1. La<sub>4</sub>O<sub>24</sub>Pb<sub>4</sub>Ti<sub>7</sub> in P-3: r2SCANh electronic permittivity 5.85, lowest optical vibration at Γ 23 cm⁻¹, highest vibration at Γ, with the longitudinal shift 805 cm⁻¹
2. ordered PbZr<sub>0.75</sub>Ti<sub>0.25</sub>O<sub>3</sub> in R3m: HSE06 electronic permittivity 5.25, lowest optical vibration at Γ 23 cm⁻¹, highest vibration at Γ, with the longitudinal shift 784 cm⁻¹
3. O<sub>2</sub>Ti in P321: HSE06 electronic permittivity 5.98, lowest optical vibration at Γ 72 cm⁻¹, highest vibration at Γ, with the longitudinal shift 869 cm⁻¹; vs observed: O2Ti (rutile, P42/mnm): electronic permittivity = 7
4. Cu2BeSiTe4 in I-4: r2SCANh electronic permittivity 9.21, lowest optical vibration at Γ 65 cm⁻¹, highest vibration at Γ, with the longitudinal shift 453 cm⁻¹
5. Li<sub>2</sub>Nb<sub>4</sub>O<sub>11</sub> in R3c: HSE06 electronic permittivity 4.81, lowest optical vibration at Γ 32 cm⁻¹, highest vibration at Γ, with the longitudinal shift 913 cm⁻¹
6. pyrochlore Pb2Ta2O7 in Fd-3m: r2SCANh electronic permittivity 5.78, lowest optical vibration at Γ -129 cm⁻¹, highest vibration at Γ, with the longitudinal shift 860 cm⁻¹
7. ScTaO4 in C2/m: r2SCAN0 electronic permittivity 3.63, lowest optical vibration at Γ 74 cm⁻¹, highest vibration at Γ, with the longitudinal shift 1037 cm⁻¹
8. ordered Sc<sub>0.5</sub>Al<sub>0.5</sub>N in Pna2<sub>1</sub>: r2SCAN electronic permittivity 5.36, lowest optical vibration at Γ 164 cm⁻¹, highest vibration at Γ, with the longitudinal shift 843 cm⁻¹, mean frequency of the polar vibrations 448 cm⁻¹